Simulation summary

When As<sub>7</sub>B<sub>3</sub>Ga<sub>4</sub> [#160] is calculated with HSE06, the electron effective mass is 0.16 m_0.
When HfPbSe<sub>3</sub> [#2] is calculated with AM05, the electron effective mass is 0.28 m_0.